compound; symmetry; functional; remark; result
GaPN2; P21; HSE06; -; cell volume per atom 13 Å³/atom
Sc3Rh3SiP2; P-62m; PBEsol; -; "density 6.61 g/cc; total DOS at the Fermi energy 0.55 per eV per atom"
CsZnPS4; I-4; r2SCAN+rVV10; -; heat of formation -0.9 eV/atom
InAlS3; P21; HSE06+D3; -; net spin moment 0.0 μ_B/atom
MgTeO4; P21/c; r²SCAN; -; cell volume per atom 11 Å³/atom
CaSn; Cmmm; PBEsol; -; cell volume per atom 27 Å³/atom
RbK2Au3Sb2; R-3m; r2SCAN+rVV10; -; "density 6.88 g/cc; decomposition energy ΔEd (compound minus competing phases) -13 meV atom⁻¹; cohesion energy 2.98 eV/atom"
ZrIrGe; P-62m; r²SCAN; -; cell volume per atom 17 Å³/atom
BaMgPF; P4/nmm; r²SCAN; -; cell volume per atom 22 Å³/atom
Ba2CaPbF8; I4/mmm; r²SCAN; without LO-TO splitting; maximum zone-center phonon frequency (no LO-TO splitting) 345 1/cm
LiBH4; Pnma; HSE06; -; computed energy gap 8.2 eV
BiSb3O6; P1; r2SCAN+rVV10; -; εs 33
Na3In2As3; Pmmn; r²SCAN; -; "density 4.30 g/cc; decomposition energy ΔEd (compound minus competing phases) 36 meV atom⁻¹; cohesion energy 2.59 eV/atom"
Pb2B2O5; C2/c; r²SCAN; -; "ion-clamped dielectric constant 4.12; lowest zone-center optical phonon frequency -123 1/cm; max. Gamma-point phonon frequency (incl. LO/TO splitting) 1506 1/cm"
Lu2Ir2Be; Immm; PBEsol; -; "density 14.20 g/cc; total DOS at the Fermi energy 0.37 per eV per atom"
CsYHg2Cd2; P-3m1; r²SCAN; -; net spin moment 0.0 μ_B/atom